Calculations on a Sn–F defect pair (Sn_Si–F_i) in diamond cubic Si (charge -1, atom: Sn with 4 Si at 2.55 to 2.61 Å, part of the defect) with r²SCAN ΔSCF (remark: such values missed their lab check, which had only other elements; one k-point can split like atoms by about 0.3 eV) yield a core-level Sn 3d binding-energy shift (relative to Sn on Si's site at charge 0) of -0.61 eV, an initial-state part of the Sn 3d shift (relative to Sn on Si's site at charge 0) of -0.58 eV and a final-state (screening) part of the Sn 3d shift (relative to Sn on Si's site at charge 0) of -0.03 eV.